Simulation summary

DD-RSH-CAM run on CaSr2SbBr3 [P4/mmm] finished: calculated largest spacing between adjacent energy levels near the Fermi level = 2.897 eV, calculated HOMO-LUMO gap = 2.897 eV
HSE06 run on cristobalite-type GeO2 [P4_12_12], substitutional Sb on the Ge site, sublattice concentration 1/8 finished: calculated largest spacing between adjacent energy levels near the Fermi level = 2.104 eV, calculated HOMO-LUMO gap = 1.721 eV, total spin magnetic moment of the cell = 1 Bohr magnetons, maximum atom-resolved spin moment = 0.325 Bohr magnetons [experiment: undoped GeO2 (rutile, P42/mnm): band gap 4.68 eV]